Simulation summary

Within r2SCAN+rVV10, tetragonal (P42/nmc) Hf0.5Zr0.5O2 with Gd on 6.25% of the cation sites and F on 3.12% of the anion sites (stress-free, one quasi-random Hf15Zr15Gd2O62F2 cell) (remark: this method missed its lab check) is found to have a total energy difference with respect to the polar Pca2_1 polymorph of 45.1 meV per formula unit.